Calculated properties

We ran DFT-LDA on Ca2HgSb in Fm-3m, cubic (ε_biax = +1% in the (111) plane) and found that its density of states within about 0.2 eV of the Fermi level is 0.712 states/eV per atom, its mean Fermi velocity is 5.718 10⁵ m/s and its mean in-plane stress, positive in tension is 0.930 GPa. We ran r²SCAN on TiIr2Al in P4/mmm, tetragonal (at the lattice parameters of TiCo2Al) and found that its density of states within about 0.2 eV of the Fermi level is 0.764 states/eV per atom, its mean Fermi velocity is 3.338 10⁵ m/s, its elastic constant C11 is 625.4 GPa, its elastic constant C12 is 254.3 GPa, its elastic constant C13 is 443.5 GPa and its elastic constant C33 is 398.2 GPa. When indium suboxide (In2O) in Pn-3m, cubic is calculated with GGA-PBE, the density of states within about 0.2 eV of the Fermi level is 0.494 states/eV per atom. When body-centered cubic niobium is calculated with MS2, the density of states within about 0.2 eV of the Fermi level is 1.496 states/eV per atom and the mean Fermi velocity is 5.679 10⁵ m/s. When a free-standing 2D crystal of Nb3SnS8 is calculated with GFN1-xTB (tight binding), the density of states within about 0.2 eV of the Fermi level is 0.852 states/eV per atom. When WRu3N4 in P-3m1, trigonal (at the lattice parameters of WMo3N4) is calculated with r²SCAN, the density of states within about 0.2 eV of the Fermi level is 0.879 states/eV per atom. We ran revPBE on Nb2VSi6 in C222, orthorhombic and found that its density of states within about 0.2 eV of the Fermi level is 0.451 states/eV per atom. We ran r²SCAN+rVV10 on Ag2NiSn in Fm-3m and found that its density of states within about 0.2 eV of the Fermi level is 0.473 states/eV per atom and its mean Fermi velocity is 6.953 10⁵ m/s. We ran LDA (VWN) on CoAuSb4 in C2/m, monoclinic and found that its density of states within about 0.2 eV of the Fermi level is 0.575 states/eV per atom. We ran rev-vdW-DF2 on CdSnSTe in Amm2, orthorhombic and found that its density of states within about 0.2 eV of the Fermi level is 0.204 states/eV per atom and its mean Fermi velocity is 4.658 10⁵ m/s. We ran r²SCAN+D3(BJ)-ATM+SOC on WReS2Te2 in P-6m2, hexagonal and found that its density of states within about 0.2 eV of the Fermi level is 0.299 states/eV per atom. When PtCu in Pm-3m, cubic is calculated with r²SCAN, the density of states within about 0.2 eV of the Fermi level is 0.963 states/eV per atom and the mean Fermi velocity is 3.285 10⁵ m/s. When FePtPdNi in Pmmm, orthorhombic (ε_biax = +0.75% in the (010) plane) is calculated with LAK, the density of states within about 0.2 eV of the Fermi level is 0.530 states/eV per atom, the mean Fermi velocity is 4.322 10⁵ m/s, the spin polarisation near the Fermi level is -61.09 % and the largest spin moment on one atom is 3.480 μB. We ran DFT-LDA on In3Au in Fm-3m and found that its density of states within about 0.2 eV of the Fermi level is 0.387 states/eV per atom. When VNbSe4 in P-6m2, hexagonal (ε_biax = +0.8% in the (0001) plane) is calculated with DFT-LDA, the density of states within about 0.2 eV of the Fermi level is 0.754 states/eV per atom, the spin polarisation near the Fermi level is -16.40 % and the largest spin moment on one atom is 0.755 μB. When CsCl-type MgLa (ε_biax = -3% in the (001) plane) is calculated with r²SCAN+D3(BJ)-ATM, the density of states within about 0.2 eV of the Fermi level is 0.981 states/eV per atom, the mean Fermi velocity is 3.821 10⁵ m/s, the energy relative to the unstrained cell is 7.766 meV/atom and the mean in-plane stress, positive in tension is -1.312 GPa. We ran r²SCAN on Ti2NbN3 in Immm, orthorhombic ((001) biaxial strain, ε_∥ = +2.25%, ε_⊥ = 0) and found that its density of states within about 0.2 eV of the Fermi level is 0.434 states/eV per atom, its energy relative to the unstrained cell is 20.64 meV/atom and its mean in-plane stress, positive in tension is 14.44 GPa. We ran GGA-PBEsol on Ta2W3C2N3 in P3m1, trigonal (ε_biax = +1% in the (0001) plane) and found that its density of states within about 0.2 eV of the Fermi level is 0.167 states/eV per atom, its energy relative to the unstrained cell is 5.249 meV/atom and its mean in-plane stress, positive in tension is 8.161 GPa. When HfTiB4 in P6/mmm (+2.4% uniaxial strain along [0001]) is calculated with r²SCAN, the density of states within about 0.2 eV of the Fermi level is 0.113 states/eV per atom, the energy relative to the unstrained cell is 6.561 meV/atom and the uniaxial stress, positive in tension is 9.669 GPa. When Nb2Ti3N5 in I4/mmm (+2% uniaxial strain along [100]) is calculated with GGA-PBEsol, the density of states within about 0.2 eV of the Fermi level is 0.443 states/eV per atom, the energy relative to the unstrained cell is 5.040 meV/atom and the uniaxial stress, positive in tension is 8.144 GPa. When Ba2TiTaO6 in P4/mmm, tetragonal is calculated with GGA-PBEsol, the density of states within about 0.2 eV of the Fermi level is 0.212 states/eV per atom, the shear modulus (Hill average) is 110.0 GPa, the Young's modulus (Hill average) is 274.7 GPa, the elastic constant C11 is 354.3 GPa, the elastic constant C12 is 105.9 GPa and the elastic constant C13 is 99.89 GPa. We ran GGA-PBEsol on GeSi3C3Sn in P3m1, trigonal (ε_biax = +1.5% in the (10-10) plane) and found that its density of states within about 0.2 eV of the Fermi level is 0.157 states/eV per atom, its energy relative to the unstrained cell is 5.799 meV/atom and its mean in-plane stress, positive in tension is 4.515 GPa. When Ti2RhCu in P4/mmm, tetragonal is calculated with WC, the density of states within about 0.2 eV of the Fermi level is 1.174 states/eV per atom and the mean Fermi velocity is 2.062 10⁵ m/s. When ZrSeTe in P-6m2, hexagonal is calculated with GGA-PBE, the density of states within about 0.2 eV of the Fermi level is 0.396 states/eV per atom.